First-principles data

free-standing (101) slab of tetragonal (P42/nmc) ZrO2 with 5 cation layers, indexing cell 3.6 Å × 3.6 Å × 5.2 Å, H2O uptake of 4 per 45 Å² per side; r2SCAN+rVV10 (remark: not checked against measurements); mean bond length of O bound to 3 cations (at the surface) 2.09 Å; mean Bader charge of O bound to 3 cations (at the surface) -1.29 e; mean bond length of O bound to 4 cations (at the surface) 2.25 Å; mean Bader charge of O bound to 4 cations (at the surface) -1.33 e; mean bond length of OH bound to 1 cation (at the surface) 2.13 Å; mean Bader charge of OH bound to 1 cation (at the surface) -0.71 e
free-standing (101) slab of tetragonal (P42/nmc) Hf0.5Zr0.5O2 with 5 cation layers, indexed with a = 3.6 Å, b = 3.6 Å, c = 5.2 Å, alternating Hf/Zr planes, -1.5% in-plane biaxial strain, unpassivated; r2SCAN+rVV10 (remark: not checked against measurements); mean bond length of O bound to 3 cations (at the polarization's positive face) 2.21 Å; mean Bader charge of O bound to 3 cations (at the polarization's positive face) -1.34 e; mean bond length of O bound to 4 cations (at the polarization's positive face) 2.19 Å; mean Bader charge of O bound to 4 cations (at the polarization's positive face) -1.34 e
free-standing (001) slab of tetragonal (P42/nmc) HfO2 with 6 cation layers, indexing cell 3.6 Å × 3.6 Å × 5.2 Å, H2O uptake of 3 per 25 Å² per side; r2SCAN+rVV10 (remark: not checked against measurements; the film left that phase as it relaxed, and what it became depends on the search; some molecules are loosely bound and turn easily; sensitive to the arrangement of H); mean bond length of O bound to 3 cations (at the face with the lower vacuum level) 2.07 Å; mean Bader charge of O bound to 3 cations (at the face with the lower vacuum level) -1.30 e; mean bond length of OH bound to 1 cation (at the face with the lower vacuum level) 2.13 Å; mean Bader charge of OH bound to 1 cation (at the face with the lower vacuum level) -0.69 e; mean bond length of OH bound to 2 cations (at the face with the lower vacuum level) 2.11 Å; mean Bader charge of OH bound to 2 cations (at the face with the lower vacuum level) -0.66 e
a free-standing (11-20) film of 10 cation layers cut from wurtzite (P63mc) ZnO, at +2% biaxial strain, bare; r2SCAN+rVV10 (remark: not checked against measurements); mean bond length of O bound to 3 cations (at the surface) 1.89 Å; mean Bader charge of O bound to 3 cations (at the surface) -1.21 e